Computed values

rhombohedral Al2MgSiO6 (space group R-3) | RS-DDH | theoretical bandgap 9.23 eV
MnRuP4 (space group P2/m) | HSE06 hybrid DFT | theoretical bandgap 0.00 eV
ScRhCuAl (space group F-43m) | DFT (PBEsol) | theoretical bandgap 0.00 eV
MgCdPbZnSe4 (space group I-4), +2% uniaxial strain along [110] | rev-vdW-DF2 | theoretical bandgap 1.05 eV
rhombohedral SnPbTe2 (space group R-3m) | WC | theoretical bandgap 0.32 eV
monoclinic Ba2SiS4 (space group P2_1/m) | DFT (PBEsol) | theoretical bandgap 2.93 eV
tetragonal RbFr2H3 (space group I4/mmm), biaxially strained by -1% in the (100) plane | PBEsol+SOC | theoretical bandgap 1.89 eV
tetragonal AlAgSiS4 (space group I-4) | B1WC | theoretical bandgap 3.92 eV
cubic ZnNiCoZr (space group F-43m), uniaxially strained by +1% along [111] | optB88-vdW | theoretical bandgap 0.00 eV
tetragonal PdPt8 (space group I4/mmm) | r2SCAN+D3(BJ)-ATM+SOC | theoretical bandgap 0.00 eV
tetragonal Pt3Pd5Si4 (space group I-42m) | DFT (PBEsol) | theoretical bandgap 0.00 eV
rhombohedral HfGa2MgO6 (space group R3) | MN15 | theoretical bandgap 7.61 eV